Q: What does HISS give for a regular Ge-Ge bond with added H near the interface of nitrided GeO2 on Ge(001) (1.1 Å into the Ge from interface 2) (remark: one site in one model; a metastable level in HSE06; the passivant doesn't stay bonded at the defect; the defect moves or rebonds away from this site; its depth differs with its charge; the same calculation in HSE06 missed its lab check)?
A: The energy of the 0/-1 charge transition level above the valence-band maximum of germanium is 0.63 eV.